Computed values

When orthorhombic Sr2BeO3 [Cmce, orthorhombic] is calculated with r2SCAN, the energy above hull is 15 meV/atom, the cohesive energy is 5.62 eV/atom and the density is 4.85 g/cm³.
We ran r2SCAN+rVV10 on monoclinic C5H12F5N2P [Cc, monoclinic] and found that its electron density of states mass is 8.3 m_e, its effective density of conduction states at 300 K is 6e+20 per cm³, its distance to the next conduction band is 0.05 eV, its hole mass is 7.3 m_e, its hole density of states mass is 6.4 m_e and its effective density of valence states at 300 K is 4e+20 per cm³.
When Ca2HfNbAs4 [P2/m] is calculated with r2SCAN, the permittivity at 633 nm (ε1) is 5.3 and the permittivity at 633 nm (ε2) is 8.9.
When TlSrTeBr [R3m] is calculated with r2SCAN+rVV10, the energy above hull is 47 meV/atom, the cohesive energy is 3.57 eV/atom, the density is 5.60 g/cm³ and the formation energy with spin-orbit coupling is -1.466 eV/atom.
When MgUF6 [Fm-3m] is calculated with r2SCAN+U, the volume is 18.1 Å³ per atom.
When double perovskite Sr2CuOsO6 is calculated with r2SCAN, the magnetisation is 0.095 T and the spin polarisation at Fermi level is 100 %.
When trigonal HfTaSnC [P-3m1, trigonal] is calculated with r2SCAN, the elastic constant (C11) is 259 GPa, the elastic constant (C12) is 89.2 GPa, the elastic constant (C13) is 121 GPa, the elastic constant (C33) is 290 GPa, the elastic constant (C44) is 116 GPa and the elastic constant (C14) is -0.6 GPa.
We ran r2SCAN+U on Ce2Si2O7 [P21/c] and found that its electron density of states mass is 20 m_e, its effective density of conduction states at 300 K is 2.3e+21 per cm³, its distance to the next conduction band of its spin is 0.00 eV, its distance to the conduction bottom of the other spin is 0.83 eV, its hole density of states mass is 29 m_e and its effective density of valence states at 300 K is 3.9e+21 per cm³.
When K2NiVSe4 [Fddd] is calculated with r2SCAN+rVV10, the electron effective mass is 8.10 electron masses.
We ran r2SCAN on the 193Ir Mössbauer spectrum of Na4Rh3IrSe8 [R-3m] and found that its isomer shift against Ir metal (Ir) is -1.02 mm/s.
We ran r2SCAN on triclinic TiNb4V [P-1, triclinic] and found that its plasma frequency is 4.77 eV, its rms Fermi velocity is 3.40 ×10⁵ m/s, its resistivity times mean free path is 7.92 ×10⁻¹⁶ Ω m², its lowest plasma frequency is 3.94 eV, its highest plasma frequency is 5.26 eV and its resistivity times mean free path along best axis is 6.47 ×10⁻¹⁶ Ω m².
When rhombohedral Na2MgSnBr6 [R3, rhombohedral] is calculated with r2SCAN+rVV10, the nearest neighbours (Mg–Br) is 2.65 Å, the nearest neighbours (Na–Br) is 2.87 Å and the nearest neighbours (Sn–Br) is 2.91 Å.